Calculated properties

Compound	Space group	Functional	Inverse range of the screening [Å⁻¹]
InTe	P6$_{3}$/mmc, no. 194	a fit to the RPA's screening (on r2SCAN's bands)	1.14
SrI$_{2}$	Pbca, no. 61	a fit to the RPA's screening (on r2SCAN's bands)	1.16
CaSiP2	P41212	a fit to the RPA's screening (on r2SCAN's bands)	1.24
Cs$_{2}$PtC$_{2}$	P-3m1, no. 164	a fit to the RPA's screening (on r2SCAN's bands)	1.12
CaCd$_{2}$P$_{2}$	P-3m1, no. 164	a fit to the RPA's screening (on r2SCAN's bands)	1.26
SrGeSe$_{2}$	Pmc2$_{1}$, no. 26	a fit to the RPA's screening (on r2SCAN's bands)	1.19
X2-Y$_{2}$SiO$_{5}$	C2/c, no. 15	a fit to the RPA's screening (on r2SCAN's bands)	1.41
Sr$_{3}$AlSb$_{3}$	Cmce, no. 64	a fit to the RPA's screening (on r2SCAN's bands)	1.13
ZnAl$_{2}$S$_{4}$	I-4, no. 82	a fit to the RPA's screening (on r2SCAN's bands)	1.26
beta-NaAlO$_{2}$	-	a fit to the RPA's screening (on r2SCAN's bands)	1.34
CdBeTe$_{2}$	I-42d, no. 122	a fit to the RPA's screening (on r2SCAN's bands)	1.18
C6H4B2N2SeCl6	C2/c	a fit to the RPA's screening (on r2SCAN's bands)	1.25